First-principles data

## TaAs (tantalum arsenide) [I41md], (100) slab, 3.4 Å film
PBE results
remark: doubtful: the gap is so narrow that the bands may be crossed or inverted
calculated minimum direct band gap: 0.156 eV

## Bi2 Ge1 Te4, neutral bismuth-on-germanium antisite (BiGe) in a sheet, under +3% of biaxial strain in its plane, 28-atom cell
PBE results
remark: doubtful: the moment doesn't fit the electron count, so bands are partly filled on this k-mesh
calculated width of the largest electronic gap close to EF: 0.261 eV
calculated energy of the lowest unoccupied state relative to the highest occupied state: 0.000 eV

## Al6 As5 P1 (10-10) surface [P31m], 6.0 Å film
HSE06 results
electron affinity: 4.28 eV

## S2 Se2 Ta1 W1 [P3m1]
rVV10 results
density of states within about 0.4 eV of the Fermi energy: 0.381 states/eV per atom

## Fe2 Ni1 Ru1 [P4/mmm]
PBE results
elastic stiffness c12: 187.1 GPa
elastic stiffness c13: 127.7 GPa
elastic stiffness c33: 140.2 GPa
elastic stiffness c44: 95.83 GPa
maximum site-projected spin moment: 2.740 Bohr magnetons
νH: 0.364

## Cd1 S2 Se1 Zn2 (100) surface [I-4m2], 7.9 Å film
HSE06@PBE results
electron affinity: 3.72 eV

## WP (tungsten phosphide), (100) slab, about 8 Å thick
PBEsol results
work function φ: 5.00 eV

## WMo [Cmmm], (010) surface, 4.5 Å film
PBE results
mean distance to the closest neighbouring atom: 2.587 Å
film thickness measured between the outermost atomic centers: 2.047 Å
minimum atomic pair distance r_min: 2.586 Å